DFT (PBEsol) gives the (100) facet of Fe4NiPd2Pt2 (#12) (d_slab = 5.4 Å) an electronic DOS in a window of about ±0.2 eV centered on the Fermi energy of 0.960 states/eV per atom, a spin polarization ratio near the Fermi energy of -60.11 % and a max. atomic spin moment m_s of 3.104 Bohr magnetons. DFT (PBEsol) gives the (101) facet of Ga2MoNb2 (#127) (d_slab = 6.2 Å) an electronic DOS in a window of about ±0.2 eV centered on the Fermi energy of 0.665 states/eV per atom. rev-vdW-DF2 gives a two-dimensional (2D) nanosheet of GeSe3Sn (#162) (1 ML) an electronic DOS in a window of about ±0.2 eV centered on the Fermi energy of 0.547 states/eV per atom. DFT (PBEsol) gives the (100) facet of Pt4Rh4Ru (#139) (d_slab = 4.1 Å) an electronic DOS in a window of about ±0.2 eV centered on the Fermi energy of 2.271 states/eV per atom. optB88-vdW predicts that the (10-10) facet of Ga3PdRh2Sc3 (#189) (d_slab = 12.4 Å) (remark: doubtful) has an electronic DOS in a window of about ±0.2 eV centered on the Fermi energy of 0.729 states/eV per atom. DFT (PBEsol) gives the (10-11) surface of Fe3Ga2 (R-3m) (8.3 Å film) an electronic DOS in a window of about ±0.2 eV centered on the Fermi energy of 0.874 states/eV per atom, a spin polarization ratio near the Fermi energy of -36.67 % and a max. atomic spin moment m_s of 2.264 Bohr magnetons. DFT (r2SCAN) gives a (010)-oriented film of GaGe3Ti2 (slab thickness of about 11 Å, surface indexed in the ordered cell) an electronic DOS in a window of about ±0.2 eV centered on the Fermi energy of 0.600 states/eV per atom. vdW-DF predicts that the (001) facet of CuLaZr (#63) (d_slab = 9.9 Å) has an electronic DOS in a window of about ±0.2 eV centered on the Fermi energy of 1.165 states/eV per atom. DFT (r2SCAN) predicts that the (10-10) facet of GaMn3 (#194) (d_slab = 8.8 Å) (remark: not the ground state) has an electronic DOS in a window of about ±0.2 eV centered on the Fermi energy of 0.785 states/eV per atom, a spin polarization ratio near the Fermi energy of -32.80 % and a max. atomic spin moment m_s of 3.435 Bohr magnetons. DFT (PBEsol) gives GeS2Sc3 (#71) an electronic DOS in a window of about ±0.2 eV centered on the Fermi energy of 0.317 states/eV per atom, a G_H of 63.62 GPa, an aggregate Young's modulus Y (VRH) of 156.6 GPa, a ν_H of 0.231, a longitudinal sound velocity v_l (polycrystalline) of 6.622 km/s and a speed of sound (shear waves, polycrystal) of 3.917 km/s. hybrid DFT (HSE06) predicts that the (100) surface of SrZn3 (Pmmn) (6.4 Å film) has an electronic DOS in a window of about ±0.2 eV centered on the Fermi energy of 0.438 states/eV per atom. DFT (LDA) predicts that CaBi (P4/mmm) has an electronic DOS in a window of about ±0.2 eV centered on the Fermi energy of 0.413 states/eV per atom and a Fermi velocity averaged over the Fermi surface of 9.904 10⁵ m/s.